BrClO₄U₂, 2D sheet | SevenNet-l3i5 (machine-learned potential) | ΔE_mix vs. isostructural 2D UO₂Br and 2D UO₂Cl: 0.158 meV per atom